We ran r²SCAN on AsAuCa (P6$_{3}$/mmc) and found that its volume is 22.4 Å³/atom.
We ran r²SCAN on Zr6AgIn (Pm-3) and found that its colour CIELAB (L*) is 84, its colour CIELAB (a*) is 4, its colour CIELAB (b*) is 3 and its colour CIELAB (C*) is 5.